Computed values

1. tetragonal Ti2NbTe2 (I4/mmm, no. 139), on the lattice of Hf2NbTe2: rVV10 density of states within about 0.2 eV of the Fermi energy 0.731 states/eV per atom
2. orthorhombic VMnIrNi (Pmmm, no. 47): DFT-PBEsol (remark: doubtful) density of states within about 0.2 eV of the Fermi energy 0.773 states/eV per atom, Fermi-surface average of vF 3.338 10⁵ m/s, electron spin polarization in an energy window around EF 2.20 %, arithmetic mean of the Voigt and Reuss shear moduli 148.3 GPa, VRH Young's modulus 369.4 GPa, largest atomic spin magnetic moment 1.888 μ_B
3. tetragonal YPdZnGe2 (I-4m2, no. 119): BLYP density of states within about 0.2 eV of the Fermi energy 0.213 states/eV per atom
4. tetragonal TiPtNiZn (I-4m2, no. 119), -0.75% uniaxial strain along [100]: vdW-DF-cx (remark: doubtful: the average over energy may be far from the value at the Fermi level itself, and can even change the other way) density of states within about 0.2 eV of the Fermi energy 0.590 states/eV per atom
5. trigonal Pt3Zn2Sb (P-3m1, no. 164), on the lattice of Rh3Zn2Sb: DFT-HSE06 density of states within about 0.2 eV of the Fermi energy 0.289 states/eV per atom
6. tetragonal Nb3Si2 (P4/mbm, no. 127): DFT-HSE06 density of states within about 0.2 eV of the Fermi energy 0.479 states/eV per atom
7. orthorhombic germanium (Ge) (Cmcm, no. 63): DFT (LDA) density of states within about 0.2 eV of the Fermi energy 0.441 states/eV per atom, Fermi-surface average of vF 13.92 10⁵ m/s
8. VPd2Ag (P4/mmm): vdW-DF-C09 density of states within about 0.2 eV of the Fermi energy 0.850 states/eV per atom, Fermi-surface average of vF 3.924 10⁵ m/s
9. rhombohedral In2Al3N3P2 (R3m, no. 160), on the lattice of Ga2Al3N3P2: DFT-r2SCAN density of states within about 0.2 eV of the Fermi energy 0.092 states/eV per atom
10. hexagonal TiCu2 (P6/mmm, no. 191): DFT (LDA) density of states within about 0.2 eV of the Fermi energy 0.742 states/eV per atom, Fermi-surface average of vF 3.937 10⁵ m/s
11. HfNiCuIn (F-43m): DFT (LDA) density of states within about 0.2 eV of the Fermi energy 0.400 states/eV per atom, Fermi-surface average of vF 4.540 10⁵ m/s
12. tetragonal Hf2Ti2CN3 (P4mm, no. 99): revTPSS density of states within about 0.2 eV of the Fermi energy 0.325 states/eV per atom
13. W3Fe5 (P4/mmm), at 4.5 GPa: LDA (VWN) density of states within about 0.2 eV of the Fermi energy 0.884 states/eV per atom, electron spin polarization in an energy window around EF 2.34 %, largest atomic spin magnetic moment 1.954 μ_B
14. tetragonal SrMgZrPt2 (I-4m2, no. 119): r2SCAN+SOC density of states within about 0.2 eV of the Fermi energy 0.669 states/eV per atom
15. tetragonal FeAu2Rh (I-4m2, no. 119), at 4 GPa: DFT-r2SCAN density of states within about 0.2 eV of the Fermi energy 0.443 states/eV per atom, Fermi-surface average of vF 5.466 10⁵ m/s, electron spin polarization in an energy window around EF -38.60 %, largest atomic spin magnetic moment 3.439 μ_B
16. cubic BaCa3Pd (Pm-3m, no. 221): DFT-PBEsol (remark: doubtful) density of states within about 0.2 eV of the Fermi energy 0.910 states/eV per atom